Calculated properties

According to time-dependent r2SCAN, Ru2NbAl (Fm-3m, No. 225) has an energy loss at the strongest EEL peak by time-dependent density functional theory of 24.2 eV.
According to r2SCAN, CaPd2Au (P4/mmm) has a line resistivity at 8 nm linewidth and 300 K (square cross-section, r2SCAN) of 20.1 μΩ-cm.
According to r2SCAN, BaTb2CoO5 (Immm, No. 71) has an average volume per atom of 14 Å^3/atom.
According to rev-vdW-DF2, MoTe4Br (P-1) has a magnetic moment of 0.0 μB per atom.
According to r2SCAN, TiNbMo (I4mm, No. 107) has a magnetic moment of 0.0 μB per atom.
At the r2SCAN level, ScAu2Si2 (I4/mmm, No. 139) shows a density ρ of 9.36 g/cm³, an energy above the lowest-energy combination of other phases of 126 meV per atom, a cohesion energy of 4.44 eV atom⁻¹ and a D(E_F) of 0.25 per eV per atom.
At the r2SCAN level, Mg2Ga2Al (I4/mmm, No. 139) shows a theoretical bandgap energy of 0.0 eV.
According to r2SCAN, ordered LuOI0.5Br0.5 (R-3m, No. 166) has an average electron effective mass of 1.21 m_e.